{"formula": "hexagonal LaY₅In₃", "sg": "P6₃/mcm, hexagonal", "xc": "DFT-r2SCAN", "net spin moment [μB/atom]": 0.29}
{"formula": "monoclinic C₃H₄EuN₄O₃", "sg": "P2₁/c, monoclinic", "xc": "r2SCAN+rVV10", "net spin moment [μB/atom]": 0.47}
{"formula": "Ba2CuWO6", "sg": "C2", "xc": "r2SCAN+U", "net spin moment [μB/atom]": 0.00}
{"formula": "Ca2WMoO6", "sg": "P21/c", "xc": "r2SCAN+U", "net spin moment [μB/atom]": 0.00}
{"formula": "rhombohedral Na₃Tl₃VI₈", "sg": "R-3m, rhombohedral", "xc": "r2SCAN+U+rVV10", "net spin moment [μB/atom]": 0.00}
{"formula": "monoclinic U₂Pu₃O₁₀", "sg": "C2/m, monoclinic", "xc": "r2SCAN+U", "net spin moment [μB/atom]": 1.07}
{"formula": "Na2LiMn(CO3)(PO4)", "sg": "P21/m", "xc": "r2SCAN+U", "net spin moment [μB/atom]": 0.00}
{"formula": "tetragonal CuZnNiF₆", "sg": "P4₂nm, tetragonal", "xc": "r2SCAN+U", "net spin moment [μB/atom]": 0.11}
{"formula": "monoclinic MnHfO₄", "sg": "P2/c, monoclinic", "xc": "r2SCAN+U", "net spin moment [μB/atom]": 0.00}
{"formula": "hexagonal Mg₆MnN₅", "sg": "P6₃/mcm, hexagonal", "xc": "DFT-r2SCAN", "net spin moment [μB/atom]": 0.00}
{"formula": "cubic BaNpF₆", "sg": "Fm-3m, cubic", "xc": "DFT-r2SCAN", "net spin moment [μB/atom]": 0.38}
{"formula": "NiCo3O8", "sg": "C2/m", "xc": "r2SCAN+U", "net spin moment [μB/atom]": 0.00}